Computed values

PBEsol+Gutzwiller run on TiCu4Au (#216) finished: mass enhancement by the Gutzwiller approximation = 1.04, electronic heat capacity coefficient γ by the Gutzwiller approximation, per formula unit = 11.5 mJ/(mol K²), root-mean-square local moment along one axis by the Gutzwiller approximation, on the most magnetic site = 1.59 μB
PBEsol+Gutzwiller run on Cu2SeS (P-4m2) finished: mass enhancement by the Gutzwiller approximation = 1.00, electronic heat capacity coefficient γ by the Gutzwiller approximation, per formula unit = 5.8 mJ/(mol K²), root-mean-square local moment along one axis by the Gutzwiller approximation, on the most magnetic site = 0.40 μB